{"compound": "bare TiN(100)", "system": "1-hexene adsorbed, 1.16 nm² cell", "method": "rev-vdW-DF2//r2SCAN+rVV10", "remark": "not checked against measurements; crowded by its periodic images", "adsorption energy of the intact molecule, negative when bound [eV]": -0.69}
{"compound": "non-crystalline Al2O3 with 7.2 surface OH groups per square nanometer", "system": "MoO2Cl2 adsorbed on a full inhibitor layer of iodoethane (bound by EtI + H* → C2H5* + HI; 4.5 per nm²), less one molecule per cell,, 1.11 nm² supercell", "method": "ωB97M-V//r2SCAN+rVV10", "remark": "not checked against measurements; one patch of a glass that a learned potential made; the slab has a lower form", "adsorption energy of the intact molecule, negative when bound [eV]": -1.23}
{"compound": "non-crystalline SiO2 with 4.1 surface OH groups per square nanometer", "system": "MoOCl4 adsorbed on a full inhibitor layer of acetic acid (bound by AcOH + OH* → C2H3O2* + H2O; 3.4 per nm²), 1.45 nm² supercell", "method": "r2SCAN+rVV10", "remark": "not checked against measurements; one patch of a glass that a learned potential made; the slab has a lower form", "adsorption energy of the intact molecule, negative when bound [eV]": -1.01}
{"compound": "amorphous Si3N4, surface groups: 4.3 NH2/nm² + 4.3 NH/nm²", "system": "tetrakis(dimethylamido)hafnium adsorbed on a full inhibitor layer of CF3COOH (bound by CF3COOH + NH2* → C2O2F3* + NH3; 3.4 per nm²), less one molecule per cell,, 1.16 nm² supercell", "method": "HSE06-D3(BJ)//r2SCAN+rVV10", "remark": "not checked against measurements; one patch of a glass that a learned potential made; the slab has a lower form", "adsorption energy of the intact molecule, negative when bound [eV]": -0.76}
{"compound": "amorphous MoO3 with 4.1 OH per nm² (a model of molybdenum's native oxide)", "system": "tetrakis(dimethylamido)hafnium adsorbed on a full inhibitor layer of butanethiol (bound by BuSH + OH* → C4H9S* + H2O; 4.1 per nm²), less one molecule per cell,, 1.46 nm² cell", "method": "rev-vdW-DF2//r2SCAN+rVV10", "remark": "not checked against measurements; one patch of a glass that a learned potential made", "adsorption energy of the intact molecule, negative when bound [eV]": -0.87}
{"compound": "Cl-terminated Si(100)-(2×1), one Cl per surface dimer atom", "system": "SiCl4 adsorbed, 1.18 nm² supercell", "method": "HSE06-D3(BJ)//r2SCAN+rVV10", "remark": "not checked against measurements", "adsorption energy of the intact molecule, negative when bound [eV]": -0.36}
{"compound": "bare (0001) face of ruthenium", "system": "HfCl4 adsorbed on a full inhibitor layer of thiophene (bound by thiophene → C4H4S*; 2.5 per nm²), 1.57 nm² supercell", "method": "rev-vdW-DF2//r2SCAN+rVV10", "remark": "not checked against measurements", "adsorption energy of the intact molecule, negative when bound [eV]": -0.83}
{"compound": "bare Mo(110)", "system": "MoOF4 adsorbed on a full inhibitor layer of aniline (bound by aniline → C6H6N* + ½ H2; 2.6 per nm²), 1.54 nm² cell", "method": "r2SCAN+rVV10", "remark": "not checked against measurements; the adsorbed precursor is ionized, so this holds only at about one per cell", "adsorption energy of the intact molecule, negative when bound [eV]": -1.83}
{"compound": "amorphous HfO2 with 6.7 OH per nm², carrying the product of O-H* + RuO4 → O-RuO3(OH)*", "system": "H2 adsorbed, 1.19 nm² supercell", "method": "rev-vdW-DF2//r2SCAN+rVV10", "remark": "not checked against measurements; one patch of a glass that a learned potential made", "adsorption energy of the intact molecule, negative when bound [eV]": -0.11}
{"compound": "AlN(0001) slab in which three of every four top aluminum atoms carry NH2 and the fourth carries NH3", "system": "Mo(CO)6 adsorbed, 1.00 nm² supercell", "method": "rev-vdW-DF2//r2SCAN+rVV10", "remark": "not checked against measurements; the polar slab has an unscreened field", "adsorption energy of the intact molecule, negative when bound [eV]": -0.35}
{"compound": "bare C54 TiSi2(001) surface", "system": "MoCl5 adsorbed on a full inhibitor layer of butanal (bound by butanal → C4H7O* + H*; 3.8 per nm²), 1.57 nm² supercell", "method": "optB88-vdW//r2SCAN+rVV10", "remark": "not checked against measurements; includes a rearrangement of the surface; the inhibitors move aside, over an unknown barrier; the slab has a lower form", "adsorption energy of the intact molecule, negative when bound [eV]": -2.67}
{"compound": "bare (110) face of tungsten", "system": "Mo(C6H6)2 adsorbed on a full inhibitor layer of acetic acid (bound by AcOH → C2H3O2* + ½ H2; 7.4 per nm²), 1.48 nm² supercell", "method": "r2SCAN+rVV10", "remark": "not checked against measurements; a structure isn't fully relaxed", "adsorption energy of the intact molecule, negative when bound [eV]": -0.45}
{"compound": "bare Pt(111)", "system": "butanal adsorbed, 1.07 nm² cell", "method": "r2SCAN+rVV10", "remark": "its electronic state is in doubt", "adsorption energy of the intact molecule, negative when bound [eV]": -0.95}
{"compound": "bare (111) face of copper", "system": "tetrakis(dimethylamido)hafnium adsorbed on a full inhibitor layer of benzenethiol (bound by PhSH → C6H5S* + ½ H2; 5.4 per nm²), 1.48 nm² supercell", "method": "r2SCAN+rVV10", "remark": "not checked against measurements", "adsorption energy of the intact molecule, negative when bound [eV]": -0.65}